| Compound | Symmetry | Functional | CBM effective mass [m_e] |
|---|---|---|---|
| Mg2B24C | #118 | r²SCAN | 0.43 |
| RbAgHfSeS2 | #11 | r2SCAN+rVV10 | 0.68 |
| double perovskite Ca2FeOsO6 | - | r2SCAN+U | 3.10 |
| K4Pr3NpS8 | R-3m | r2SCAN+rVV10 | 0.59 |
| Li4SnGeO6 | C2 | r²SCAN | 0.49 |
| C14H18F6N2O2 | #2 | r2SCAN+rVV10 | 9.20 |
| YCr2MoO6 | #146 | r2SCAN+U | 1.80 |
| AgB2PO6 | #15 | r2SCAN+rVV10 | 0.94 |
| Ca2Ag3F7 | Cmc21 | r²SCAN | 0.71 |
| Gd3YO6 | #148 | r²SCAN | 0.65 |
| CaB2O2(OH)4 | #15 | r²SCAN | 0.57 |
| InAsSe3 | #36 | r2SCAN+rVV10 | 0.26 |
| C10H14N2O3 | #2 | r2SCAN+rVV10 | 14.00 |
| NH4VO2(SO4)·3H2O | #4 | r2SCAN+rVV10 | 5.50 |
| Li2ScInCl6 | #148 | r2SCAN+rVV10 | 2.50 |
| LaAc2NpO8 | #10 | r²SCAN | 4.80 |
| CaY2S4 | #63 | r²SCAN | 0.61 |
| ZnNiAlO4 | #15 | r2SCAN+U | 1.10 |
| Y4N2Te2S | #12 | r²SCAN | 0.68 |
| La3GdO4Cl4 | #25 | r²SCAN | 4.40 |
| NiFeV4O12 | #5 | r2SCAN+U | 7.50 |
| MnSb2F8 | #12 | r2SCAN+U+rVV10 | 1.10 |
| K2PmTbO4 | #10 | r²SCAN | 0.72 |
| Rb2MoO2S2 | #15 | r2SCAN+rVV10 | 1.50 |